| Formula | Symmetry | Functional | Remark | Result |
|---|---|---|---|---|
| Cd3Be3SSe5 | Cm | MACE-MPA-0 (machine-learned potential) | - | bulk modulus B0 59 GPa |
| Mo2Ti2C3 | R3m | DFT (r2SCAN) | doubtful: it includes the strain energy of another functional's geometry | enthalpy of formation -0.48 eV atom⁻¹ |